First-principles data

gas-phase dissociative ionization e⁻ + YCl2(NMe2) → YCl(NMe2) + Cl⁺ + 2 e⁻ | r²SCAN-D4//ωB97X-D3(BJ) (remark: not checked against measurements) | thermochemical threshold E_th(0 K) 18.43 eV
the gas-phase ion-pair formation e⁻ + SeH(NMe2) → SeH⁻ + NMe2⁺ (rearranged) + e⁻ | r²SCAN-D4//ωB97X-D3(BJ) (remark: not checked against measurements) | thermochemical threshold E_th(0 K) 5.69 eV
gas-phase ion-pair formation e⁻ + YCp2H → YCpH⁺ + Cp⁻ + e⁻ | r²SCAN-D4//ωB97X-D3(BJ) (remark: not checked against measurements) | thermochemical threshold E_th(0 K) 8.15 eV
gas-phase dissociative electron attachment e⁻ + SnCl3(hfac) → SnCl2(hfac) + Cl⁻, hfac: hexafluoroacetylacetonato | ωB97M-V//ωB97X-D3(BJ) (remark: not checked against measurements) | thermochemical threshold E_th(0 K) -0.17 eV
gas-phase dissociative electron attachment e⁻ + AuMe3(PMe3) → AuMe2(PMe3) + CH3⁻ | CCSD(T)//ωB97X-D3(BJ) (remark: not checked against measurements) | thermochemical threshold E_th(0 K) 2.44 eV
the gas-phase dissociative electron attachment e⁻ + SeMe(NHtBu) → Se(NHtBu)⁻ + CH3 | PBE0-D3(BJ)//ωB97X-D3(BJ) (remark: not checked against measurements) | thermochemical threshold E_th(0 K) 0.94 eV
F-loss channel forming TaF3(OH)⁻ in DEA to gaseous TaF4(OH) | CCSD(T)//ωB97X-D3(BJ) (remark: not checked against measurements) | thermochemical threshold E_th(0 K) 4.38 eV
gas-phase dissociative electron attachment e⁻ + Nb(SiMe3)Cl4 → Nb(SiMe3)Cl3⁻ + Cl | B2GP-PLYP-D3(BJ)//ωB97X-D3(BJ) (remark: not checked against measurements) | thermochemical threshold E_th(0 K) 1.26 eV
gas-phase ion-pair formation e⁻ + SiCpCl3 → SiCpCl2⁺ + Cl⁻ + e⁻ | CCSD(T)//ωB97X-D3(BJ) (remark: not checked against measurements) | thermochemical threshold E_th(0 K) 7.75 eV
gas-phase dissociative ionization e⁻ + Hf(NMe2)3(OSiH3) → Hf(NMe2)2(OSiH3) + NMe2⁺ (rearranged) + 2 e⁻ | ωB97M-V//ωB97X-D3(BJ) (remark: not checked against measurements) | thermochemical threshold E_th(0 K) 9.90 eV
the gas-phase dissociative electron attachment e⁻ + Ru(acac)2(cod) → Ru(acac)(cod) + acac⁻, acac: acetylacetonato, cod: 1,5-cyclooctadiene | B2GP-PLYP-D3(BJ)//ωB97X-D3(BJ) (remark: not checked against measurements) | thermochemical threshold E_th(0 K) 0.21 eV
gas-phase dissociative ionization e⁻ + Se(NEt2)(OH) → Se(OH) + NEt2⁺ (rearranged) + 2 e⁻ | CCSD(T)//ωB97X-D3(BJ) (remark: not checked against measurements) | thermochemical threshold E_th(0 K) 7.42 eV
gas-phase dissociative electron attachment e⁻ + Se(NHMe)(NEtMe) → Se(NEtMe) + NHMe⁻ | ωB97M-V//ωB97X-D3(BJ) (remark: not checked against measurements) | thermochemical threshold E_th(0 K) 1.61 eV
the gas-phase ion-pair formation e⁻ + PMe2(SiMe3) → PMe2⁻ + SiMe3⁺ + e⁻ | CCSD(T)//ωB97X-D3(BJ) (remark: not checked against measurements) | thermochemical threshold E_th(0 K) 8.72 eV
gas-phase dissociative electron attachment e⁻ + MgCp(OtBu) → MgCp + OtBu⁻ | ωB97M-V//ωB97X-D3(BJ) (remark: not checked against measurements) | thermochemical threshold E_th(0 K) 2.44 eV
gas-phase dissociative electron attachment e⁻ + AlCl2(iPr-amd) → AlCl(iPr-amd) + Cl⁻, iPr-amd: N,N'-diisopropylacetamidinato | B2GP-PLYP-D3(BJ)//ωB97X-D3(BJ) (remark: not checked against measurements) | thermochemical threshold E_th(0 K) 1.86 eV
gas-phase dissociative electron attachment e⁻ + Ni(OH)(dmamp) → Ni(dmamp) + OH⁻, dmamp: 1-dimethylamino-2-methyl-2-propoxo | r²SCAN-D4//ωB97X-D3(BJ) (remark: not checked against measurements) | thermochemical threshold E_th(0 K) 2.72 eV
gas-phase dissociative ionization e⁻ + SbCl2(OtBu) → SbCl2 + OtBu⁺ (rearranged) + 2 e⁻ | CCSD(T)//ωB97X-D3(BJ) (remark: not checked against measurements) | thermochemical threshold E_th(0 K) 9.18 eV
the gas-phase dissociative electron attachment e⁻ + Zr(SiH3)(NMe2)3 → Zr(NMe2)3⁻ + SiH3 | r²SCAN-D4//ωB97X-D3(BJ) (remark: not checked against measurements) | thermochemical threshold E_th(0 K) 2.63 eV
the gas-phase dissociative electron attachment e⁻ + Cu(nacnac)(OH2) → Cu(OH2)⁻ (as loosely held pieces) + nacnac, nacnac: N,N'-dimethyl-2,4-pentanediiminato | r²SCAN-D4//ωB97X-D3(BJ) (remark: not checked against measurements) | thermochemical threshold E_th(0 K) 2.34 eV
reaction Mn(SiH3)(CO)4(g) + e⁻ → Mn(CO)4(g) + SiH3⁻(g) | PBE0-D3(BJ)//ωB97X-D3(BJ) (remark: not checked against measurements; a ground state's spin is unsure) | thermochemical threshold E_th(0 K) 1.10 eV
gas-phase dissociative ionization e⁻ + SbCl2(NHtBu) → SbCl(NHtBu) + Cl⁺ + 2 e⁻ | r²SCAN-D4//ωB97X-D3(BJ) (remark: not checked against measurements) | thermochemical threshold E_th(0 K) 16.55 eV
gas-phase ion-pair formation e⁻ + CrCp(CO)(NO) → CrCp(NO)⁻ + CO⁺ + e⁻ | PBE0-D3(BJ)//ωB97X-D3(BJ) (remark: not checked against measurements) | thermochemical threshold E_th(0 K) 14.07 eV
H⁻ + Te(NiPr2)⁺ ion-pair channel of gas-phase TeH(NiPr2) under electron impact | r²SCAN-D4//ωB97X-D3(BJ) (remark: not checked against measurements; a ground state's spin is unsure) | thermochemical threshold E_th(0 K) 8.69 eV
gas-phase dissociative ionization e⁻ + CrO2H(NMe2) → CrO2(NMe2)⁺ + H + 2 e⁻ | r²SCAN-D4//ωB97X-D3(BJ) (remark: not checked against measurements; the double hybrid and the other functionals disagree) | thermochemical threshold E_th(0 K) 11.08 eV
gas-phase dissociative ionization e⁻ + AsMe2(NiPr2) → AsMe2 + NiPr2⁺ (rearranged) + 2 e⁻ | B2GP-PLYP-D3(BJ)//ωB97X-D3(BJ) (remark: not checked against measurements) | thermochemical threshold E_th(0 K) 6.96 eV
gas-phase reaction WOCl4(pyridine) + e⁻ → WCl4(pyridine)⁺ + O⁻ + e⁻, py: pyridine | PBE0-D3(BJ)//ωB97X-D3(BJ) (remark: not checked against measurements) | thermochemical threshold E_th(0 K) 11.49 eV
the gas-phase ion-pair formation e⁻ + P(NEt2)2(OH) → P(NEt2)(OH)⁻ + NEt2⁺ (rearranged) + e⁻ | r²SCAN-D4//ωB97X-D3(BJ) (remark: not checked against measurements) | thermochemical threshold E_th(0 K) 7.52 eV
gas-phase dissociative ionization e⁻ + Te(OiPr)2 → Te(OiPr)⁺ + OiPr + 2 e⁻ | r²SCAN-D4//ωB97X-D3(BJ) (remark: not checked against measurements) | thermochemical threshold E_th(0 K) 10.21 eV
gas-phase dissociative ionization e⁻ + AsMe2(OSiMe3) → AsMe2 + OSiMe3⁺ (rearranged) + 2 e⁻ | ωB97M-V//ωB97X-D3(BJ) (remark: not checked against measurements) | thermochemical threshold E_th(0 K) 9.68 eV
gas-phase dissociative ionization e⁻ + CoCp(NH3) → Co(NH3) + Cp⁺ + 2 e⁻ | CCSD(T)//ωB97X-D3(BJ) (remark: not checked against measurements; a large triples correction; a ground state's spin is unsure) | thermochemical threshold E_th(0 K) 12.34 eV
gas-phase ion-pair formation e⁻ + ScCp2Br → ScCp2⁺ + Br⁻ + e⁻ | B2GP-PLYP-D3(BJ)//ωB97X-D3(BJ) (remark: not checked against measurements) | thermochemical threshold E_th(0 K) 6.37 eV